We ran RPBE ΔSCF on r2SCAN+rVV10 geometries on a surface Ru atom (bonded to O and 9 Ru, and to 2 C of the adsorbate; 0.9 Å below the adsorbate-free surface's top heavy atom) beside intact adsorbed CoCp(CO)2 on Ru(0001), with a quarter layer of O in hcp hollows (2×2) (coverage 0.99 per nm²) (remark: its lab check passed, but had no case like this) and found that its Fermi-referenced Ru 3d5/2 XPS binding energy calibrated to a single measured peak is 280.19 eV and its Ru 3d5/2 core-level shift with respect to the substrate line is 0.20 eV.